Within HSE06 on r²SCAN geometries, an O atom (bonded to 1 Ga and 2 Zn; 3.26 Å from the defect) at an O vacancy holding one H (charge -1; as H on metal; the missing O was bonded to 1 Ga and 3 Zn; nearest metals Zn at 1.7 Å, Zn at 1.8 Å, Zn at 2.3 Å, Ga at 2.8 Å and In at 3.5 Å) in amorphous 1:2:1 indium-gallium-zinc oxide (remark: such values missed their lab check; a learned potential made the glass; metals trap two of the electrons, and in HSE06 such forms are almost never as stable as charge +1) is found to have a quadrupole coupling C_Q of ¹⁷O of 3.93 MHz.
An O atom (bonded to 3 In and 1 Ga; 2.78 Å from the defect) at an O vacancy (charge 0; the missing O was bonded to 3 In and 1 Ga; nearest metals Ga at 1.7 Å, In at 2.0 Å, In at 2.5 Å, In at 2.7 Å and In at 3.2 Å) in amorphous In-Ga-O with In:Ga = 1:1 was studied in r2SCAN (remark: such values missed their lab check; a learned potential made the glass; it may ionize in a larger cell), where its quadrupole coupling C_Q of ¹⁷O equals -1.37 MHz and its field-gradient asymmetry η equals 0.84.
An O atom (bonded to 1 Ga and 2 Zn; 2.68 Å from the defect) at an O vacancy holding one H (charge -1; as H on metal; the missing O was bonded to 2 Ga and 1 Zn; nearest metals Ga at 1.2 Å, Ga at 1.8 Å, Zn at 2.5 Å, Ga at 3.3 Å and Ga at 3.3 Å) in amorphous Ga-Zn-O with Ga:Zn = 5:1 was studied in HSE06 on r²SCAN geometries (remark: such values missed their lab check; a learned potential made the glass; metals trap two of the electrons, and in HSE06 such forms are almost never as stable as charge +1), where its quadrupole coupling C_Q of ¹⁷O equals 5.72 MHz.
An O atom (bonded to 2 In and 1 Ga; 2.82 Å from the defect) at an O vacancy (charge 0; the missing O was bonded to 2 In and 1 Ga; nearest metals In at 1.5 Å, In at 2.0 Å, Ga at 2.9 Å, Ga at 3.2 Å and In at 3.2 Å) in amorphous InGaZnO4 of low density (5.53 g/cm³) was studied in HSE06 on r²SCAN geometries (remark: such values missed their lab check; a learned potential made the glass), where its quadrupole coupling C_Q of ¹⁷O equals 4.62 MHz.
An O atom (bonded to 4 In; 2.98 Å from the defect) at interstitial H (charge -1; as a hydroxyl; nearest metals In at 2.3 Å, In at 2.4 Å, In at 2.4 Å, In at 2.8 Å and In at 2.9 Å) in amorphous 3:1:2 indium-gallium-zinc oxide was studied in r2SCAN (remark: such values missed their lab check; a learned potential made the glass; it may ionize in a larger cell; metals trap two of the electrons, and in HSE06 such forms are almost never as stable as charge +1), where its quadrupole coupling C_Q of ¹⁷O equals 1.99 MHz and its field-gradient asymmetry η equals 0.64.
Within r2SCAN, an O atom (bonded to 2 In and 1 Ga; 2.80 Å from the defect) at interstitial H (charge +1; as a hydroxyl; nearest metals Zn at 2.4 Å, Zn at 2.5 Å, Zn at 2.6 Å, In at 2.8 Å and In at 3.6 Å) in amorphous 4:2:3 indium-gallium-zinc oxide (remark: such values missed their lab check; a learned potential made the glass; includes a lasting rearrangement of the glass) is found to have a quadrupole coupling C_Q of ¹⁷O of 5.60 MHz and a field-gradient asymmetry η of 0.62.
Within r2SCAN, an O atom (bonded to 1 In and 2 Ga at 1.83 to 2.02 Å) in amorphous In-Ga-Zn oxide (In:Ga:Zn = 1:4:1) (defect-free, quenched sample 1) (remark: such values missed their lab check; a learned potential made the glass) is found to have a quadrupole coupling C_Q of ¹⁷O of 5.10 MHz and a field-gradient asymmetry η of 0.59.
An O atom (bonded to 2 In and 1 Zn; 3.52 Å from the defect) at an O vacancy holding one H (charge -1; as H on metal; the missing O was bonded to 2 In and 1 Zn; nearest metals Ga at 1.1 Å, Zn at 1.8 Å, Zn at 2.0 Å, In at 3.3 Å and Zn at 3.4 Å) in amorphous 3:1:1 indium-gallium-zinc oxide was studied in LAK on r²SCAN geometries (remark: such values missed their lab check; a learned potential made the glass; it may ionize in a larger cell; metals trap two of the electrons, and in HSE06 such forms are almost never as stable as charge +1), where its quadrupole coupling C_Q of ¹⁷O equals 4.08 MHz.
Within r2SCAN, an O atom (bonded to 3 In and 1 Ga at 2.07 to 2.27 Å) in amorphous In-Ga-O with In:Ga = 2:1 (sample 2, generated by quenching, no defect introduced) (remark: such values missed their lab check; a learned potential made the glass) is found to have a quadrupole coupling C_Q of ¹⁷O of -3.42 MHz and a field-gradient asymmetry η of 0.26.
Within HSE06 on r²SCAN geometries, an O atom (bonded to 2 In and 1 Ga; 3.99 Å from the defect) at an O vacancy (charge 0; the missing O was bonded to 2 In and 2 Ga; nearest metals Ga at 1.5 Å, In at 1.9 Å, In at 2.3 Å, Ga at 2.5 Å and Ga at 3.4 Å) in amorphous In-Ga-O with In:Ga = 1:2 (remark: such values missed their lab check; a learned potential made the glass) is found to have a quadrupole coupling C_Q of ¹⁷O of 4.97 MHz.
An O atom (bonded to 2 In and 1 Ga; 3.96 Å from the defect) at interstitial H (charge -1; as a hydroxyl; nearest metals Ga at 2.5 Å, Ga at 2.5 Å, In at 2.5 Å, In at 2.6 Å and In at 2.7 Å) in amorphous In-Ga-O with In:Ga = 3:1 was studied in LAK on r²SCAN geometries (remark: such values missed their lab check; a learned potential made the glass; metals trap two of the electrons, and in HSE06 such forms are almost never as stable as charge +1), where its quadrupole coupling C_Q of ¹⁷O equals 5.66 MHz.
An O atom (bonded to 3 In; to 4 In without the defect; 3.48 Å from the defect) at interstitial H (charge +1; as a hydroxyl; nearest metals Zn at 2.4 Å, Zn at 2.4 Å, In at 2.7 Å, In at 2.8 Å and In at 2.8 Å) in amorphous 2:1:3 indium-gallium-zinc oxide was studied in r2SCAN (remark: such values missed their lab check; a learned potential made the glass), where its quadrupole coupling C_Q of ¹⁷O equals 4.06 MHz and its field-gradient asymmetry η equals 0.47.
An O atom (bonded to 4 In; 2.98 Å from the defect) at an O vacancy (charge 0; the missing O was bonded to 3 In; nearest metals In at 1.7 Å, In at 2.1 Å, In at 2.1 Å, In at 3.1 Å and In at 3.6 Å) in amorphous 10:1:1 indium-gallium-zinc oxide was studied in HSE06 on r²SCAN geometries (remark: such values missed their lab check; a learned potential made the glass), where its quadrupole coupling C_Q of ¹⁷O equals -1.44 MHz.
Within HSE06 on r²SCAN geometries, an O atom (bonded to 2 In and 2 Zn at 1.92 to 2.16 Å) in amorphous 1:1:2 indium-gallium-zinc oxide (sample 4, generated by quenching, no defect introduced) (remark: such values missed their lab check; a learned potential made the glass) is found to have a quadrupole coupling C_Q of ¹⁷O of 2.31 MHz.
Within HSE06 on r²SCAN geometries, an O atom (bonded to 3 Ga; 3.43 Å from the defect) at interstitial H (charge -1; as a hydroxyl; nearest metals Ga at 2.4 Å, Ga at 2.4 Å, Ga at 2.5 Å, Ga at 2.8 Å and Ga at 3.2 Å) in Ga2O3 in the amorphous state (remark: such values missed their lab check; a learned potential made the glass; metals trap two of the electrons, and in HSE06 such forms are almost never as stable as charge +1; includes a lasting rearrangement of the glass) is found to have a quadrupole coupling C_Q of ¹⁷O of 4.21 MHz.
An O atom (bonded to 3 Ga at 1.83 to 1.89 Å) in amorphous 2:2:1 indium-gallium-zinc oxide (sample 2, generated by quenching, no defect introduced) was studied in LAK on r²SCAN geometries (remark: such values missed their lab check; a learned potential made the glass), where its quadrupole coupling C_Q of ¹⁷O equals 4.86 MHz.
Within HSE06 on r²SCAN geometries, an O atom (bonded to 2 Ga and 1 Zn; 2.93 Å from the defect) at an O vacancy holding one H (charge -1; as H on metal; the missing O was bonded to 1 In and 2 Ga; nearest metals Ga at 1.8 Å, Ga at 2.0 Å, Ga at 2.8 Å, In at 3.0 Å and Zn at 3.3 Å) in amorphous 1:3:2 indium-gallium-zinc oxide (remark: such values missed their lab check; a learned potential made the glass; metals trap two of the electrons, and in HSE06 such forms are almost never as stable as charge +1; includes a lasting rearrangement of the glass) is found to have a quadrupole coupling C_Q of ¹⁷O of 5.16 MHz.
Within r2SCAN, an O atom (bonded to 2 Ga and 2 Zn at 1.89 to 2.24 Å) in amorphous In-Ga-Zn oxide (In:Ga:Zn = 1:3:6) (defect-free, quenched sample 1) (remark: such values missed their lab check; a learned potential made the glass) is found to have a quadrupole coupling C_Q of ¹⁷O of -2.04 MHz and a field-gradient asymmetry η of 0.56.
An O atom (bonded to 1 In and 2 Ga; 2.68 Å from the defect) at an O vacancy (charge 0; the missing O was bonded to 3 In and 1 Ga; nearest metals In at 1.4 Å, Ga at 2.1 Å, In at 2.3 Å, In at 2.6 Å and Zn at 3.3 Å) in amorphous In-Ga-Zn oxide (In:Ga:Zn = 3:2:1) was studied in LAK on r²SCAN geometries (remark: such values missed their lab check; a learned potential made the glass; it may ionize in a larger cell; the sign means little, as η is near 1), where its quadrupole coupling C_Q of ¹⁷O equals -4.89 MHz.
Within LAK on r²SCAN geometries, an O atom (bonded to 3 In and 1 Zn; 3.20 Å from the defect) at interstitial H (charge +1; as a hydroxyl; nearest metals In at 2.6 Å, In at 2.6 Å, In at 2.7 Å, In at 2.8 Å and In at 2.8 Å) in amorphous In-Zn-O with In:Zn = 1:1 (remark: such values missed their lab check; a learned potential made the glass; includes a lasting rearrangement of the glass) is found to have a quadrupole coupling C_Q of ¹⁷O of -2.33 MHz.
An O atom (bonded to 2 In and 1 Ga; to 2 In, 1 Ga and 1 Zn without the defect; 3.02 Å from the defect) at interstitial H (charge +1; as a hydroxyl; nearest metals Zn at 2.6 Å, In at 2.8 Å, Zn at 2.8 Å, In at 2.9 Å and Ga at 3.0 Å) in amorphous 5:1:3 indium-gallium-zinc oxide was studied in LAK on r²SCAN geometries (remark: such values missed their lab check; a learned potential made the glass; includes a lasting rearrangement of the glass), where its quadrupole coupling C_Q of ¹⁷O equals 2.94 MHz.
Within r2SCAN, an O atom (bonded to 1 Ga and 3 Zn; 3.76 Å from the defect) at interstitial H (charge -1; as a hydroxyl; nearest metals Zn at 2.5 Å, Zn at 2.5 Å, Zn at 2.6 Å, Zn at 2.6 Å and Zn at 3.1 Å) in amorphous Ga-Zn-O with Ga:Zn = 1:5 (remark: such values missed their lab check; a learned potential made the glass; metals trap two of the electrons, and in HSE06 such forms are almost never as stable as charge +1; includes a lasting rearrangement of the glass) is found to have a quadrupole coupling C_Q of ¹⁷O of 1.69 MHz and a field-gradient asymmetry η of 0.53.
An O atom (bonded to 4 In; 3.02 Å from the defect) at interstitial H (charge -1; as H on metal; nearest metals In at 2.0 Å, In at 2.0 Å, In at 2.7 Å, In at 3.1 Å and In at 3.2 Å) in amorphous In-Zn-O with In:Zn = 5:1 was studied in r2SCAN (remark: such values missed their lab check; a learned potential made the glass; usually not the lowest form at this charge; includes a lasting rearrangement of the glass), where its quadrupole coupling C_Q of ¹⁷O equals 1.86 MHz and its field-gradient asymmetry η equals 0.37.
An O atom (of a hydroxyl; neighbours Zn at 2.02 Å (which has 4 O), In at 2.13 Å (5 O), In at 2.52 Å (6 O); H at 1.014 Å; 1.01 Å from the defect) at interstitial H (charge +1; as a hydroxyl; nearest metals Zn at 2.5 Å, In at 2.5 Å, Ga at 2.6 Å, Zn at 2.7 Å and Zn at 3.0 Å) in amorphous 5:1:6 indium-gallium-zinc oxide was studied in HSE06 on r²SCAN geometries (remark: such values missed their lab check; a learned potential made the glass; includes a lasting rearrangement of the glass; the sign means little, as η is near 1), where its quadrupole coupling C_Q of ¹⁷O equals 3.37 MHz and its field-gradient asymmetry η equals 0.93.
An O atom (bonded to 3 In and 1 Ga; 2.52 Å from the defect) at interstitial H (charge -1; as H on metal; nearest metals Zn at 1.8 Å, In at 1.8 Å, In at 2.8 Å, Ga at 2.9 Å and In at 3.0 Å) in amorphous In-Ga-Zn oxide (In:Ga:Zn = 4:1:1) was studied in HSE06 on r²SCAN geometries (remark: such values missed their lab check; a learned potential made the glass; usually not the lowest form at this charge), where its quadrupole coupling C_Q of ¹⁷O equals -1.69 MHz.